{"formula": "NbPd12Ga3", "sg": "P4/mmm", "xc": "DFT (r2SCAN)", "volume-normalized absorption cross section of a small nanosphere in water (400–700 nm) [μm²/μm³]": 11, "volume-normalized absorption cross section of a small nanosphere in water (700–1350 nm) [μm²/μm³]": 3.0}
{"formula": "Y₄Ru₃Au", "sg": "P4/mmm, no. 123", "xc": "DFT (r2SCAN)", "volume-normalized absorption cross section of a small nanosphere in water (400–700 nm) [μm²/μm³]": 20, "volume-normalized absorption cross section of a small nanosphere in water (700–1350 nm) [μm²/μm³]": 5.8}
{"formula": "Ni7SnSb2", "sg": "I4/mmm", "xc": "DFT (r2SCAN)", "volume-normalized absorption cross section of a small nanosphere in water (400–700 nm) [μm²/μm³]": 22, "volume-normalized absorption cross section of a small nanosphere in water (700–1350 nm) [μm²/μm³]": 4.0}
{"formula": "Nb₆FeAl₂", "sg": "P6̄2m, no. 189", "xc": "DFT (r2SCAN)", "volume-normalized absorption cross section of a small nanosphere in water (400–700 nm) [μm²/μm³]": 11, "volume-normalized absorption cross section of a small nanosphere in water (700–1350 nm) [μm²/μm³]": 3.9}
{"formula": "La2Pd2Ge3", "sg": "Cmcm", "xc": "DFT (r2SCAN)", "volume-normalized absorption cross section of a small nanosphere in water (400–700 nm) [μm²/μm³]": 14, "volume-normalized absorption cross section of a small nanosphere in water (700–1350 nm) [μm²/μm³]": 5.9}
{"formula": "La2Pd2Ga3", "sg": "C2/m", "xc": "DFT (r2SCAN)", "volume-normalized absorption cross section of a small nanosphere in water (400–700 nm) [μm²/μm³]": 19, "volume-normalized absorption cross section of a small nanosphere in water (700–1350 nm) [μm²/μm³]": 4.6}
{"formula": "TmNi4As2", "sg": "P42/mnm", "xc": "DFT (r2SCAN)", "volume-normalized absorption cross section of a small nanosphere in water (400–700 nm) [μm²/μm³]": 21, "volume-normalized absorption cross section of a small nanosphere in water (700–1350 nm) [μm²/μm³]": 6.6}
{"formula": "Tm₃Pt₂Ga₉", "sg": "Immm, no. 71", "xc": "DFT (r2SCAN)", "volume-normalized absorption cross section of a small nanosphere in water (400–700 nm) [μm²/μm³]": 12, "volume-normalized absorption cross section of a small nanosphere in water (700–1350 nm) [μm²/μm³]": 4.3}
{"formula": "BaPt4Ga2", "sg": "P42/mnm", "xc": "DFT (r2SCAN)", "volume-normalized absorption cross section of a small nanosphere in water (400–700 nm) [μm²/μm³]": 15, "volume-normalized absorption cross section of a small nanosphere in water (700–1350 nm) [μm²/μm³]": 4.8}
{"formula": "Mg6Ga5Bi", "sg": "Cmmm", "xc": "DFT (r2SCAN)", "volume-normalized absorption cross section of a small nanosphere in water (400–700 nm) [μm²/μm³]": 10, "volume-normalized absorption cross section of a small nanosphere in water (700–1350 nm) [μm²/μm³]": 2.3}
{"formula": "palladium ditelluride (PdTe₂)", "sg": "Pnma, no. 62", "xc": "r2SCAN+rVV10", "volume-normalized absorption cross section of a small nanosphere in water (400–700 nm) [μm²/μm³]": 16, "volume-normalized absorption cross section of a small nanosphere in water (700–1350 nm) [μm²/μm³]": 3.6}
{"formula": "Sr₂Zn₃In", "sg": "Cm, no. 8", "xc": "DFT (r2SCAN)", "volume-normalized absorption cross section of a small nanosphere in water (400–700 nm) [μm²/μm³]": 23, "volume-normalized absorption cross section of a small nanosphere in water (700–1350 nm) [μm²/μm³]": 5.1}